[HSE06] Ti2Pt2PbSi (R3m): theoretical band gap = 1.1 eV
[r²SCAN] V2Cr2Mo (Amm2): average bond length from Mo to its 8 closest atoms = 2.558 Å
[GGA-PBEsol] InCdBiCl₆ (P312): lowest zone-center optical phonon frequency (negative if imaginary) = 32.11 cm⁻¹, orientationally averaged electronic relative permittivity ε_r,∞ = 4.020, long-wavelength index of refraction (isotropic average) = 2.005, extraordinary minus ordinary refractive index = -0.062
[WC] Tl4SbBi3 (P-43m): electronic DOS in a window of about ±0.2 eV centered on the Fermi energy = 0.201 states/eV per atom